Calculated properties

| compound | space group | method | density ρ [g/cc] | nearest-neighbor distance averaged over all atoms [angstrom] | lattice constant a [angstrom] | unit-cell parameter c [angstrom] | average distance from the Nb site to its 6 nearest neighbors [angstrom] |
|---|---|---|---|---|---|---|---|
| Nb₂W₂O₁₁ | R3̄m, rhombohedral | HSE06+D3 | 5.169 | 1.808 | 5.633 | 25.59 | 1.964 |